DFT results

1. densified glassy SiO2, one triplet O2 molecule, most stable location in one simulation box, center-to-nearest-atom distance in undisturbed glass: 2.47 Å, shortest O···O contact: 2.65 Å: PBE0-D3(BJ) on r2SCAN+rVV10 geometries (remark: not checked against measurements; the glass is a bond-switching model; the search can miss sites where the gas takes an electron or reacts) E_sol (vs. free gas, < 0 if bound) 0.25 eV
2. extra Rh atom in organosilicate glass (SiCOH) with one methyl group to each Si, defect charge +1, E_F at mid-gap, mean over cells (lowest-energy site in each): r2SCAN meta-GGA (remark: not checked against measurements; the glass is a bond-switching model) solution energy relative to bulk Rh 4.00 eV, insertion energy relative to an isolated Rh atom -1.40 eV
3. ZrB2 (P6/mmm, No. 191), Co substituting for B (CoB): PBEsol on r2SCAN geometries (remark: not checked against measurements; may not be converged with the cell's size) E_sol(Co), μ_Co = E_bulk(Co), μ_B = E_bulk(B) 2.87 eV
4. additional lanthanum atom in an amorphous SiOCN matrix containing 11% hydrogen, defect charge +2, E_F at mid-gap, mean over cells (lowest-energy site in each): PBEsol on r2SCAN geometries (remark: not checked against measurements; the glass is a bond-switching model; charge or spin leaves the guest in some cells) solution energy relative to bulk La 0.32 eV, insertion energy relative to an isolated La atom -4.42 eV
5. an extra Co atom in amorphous Al2O3, charge 0, mean over cells' lowest sites: HSE06 on r2SCAN geometries (remark: not checked against measurements; a learned potential made the glass; the glass settled further in some cells) insertion energy relative to an isolated Co atom -0.63 eV
6. an extra Cu atom in amorphous Al3O3N, charge -1, Fermi level at mid-gap, mean over cells' lowest sites: DD-PBE0 on r2SCAN geometries (remark: not checked against measurements; a learned potential made the glass) insertion energy relative to an isolated Cu atom 0.74 eV
7. interstitial Cu in amorphous AlN, defect charge +1, E_F at mid-gap, mean over cells (lowest-energy site in each): PBEsol on r2SCAN geometries (remark: not checked against measurements; a learned potential made the glass) solution energy relative to bulk Cu 0.78 eV, insertion energy relative to an isolated Cu atom -3.29 eV
8. W2C (P-31m, No. 162), Ni substituting for W (NiW): optB86b-vdW on r2SCAN geometries (remark: not checked against measurements) E_sol(Ni), μ_Ni = E_bulk(Ni), μ_W = E_bulk(W) 0.63 eV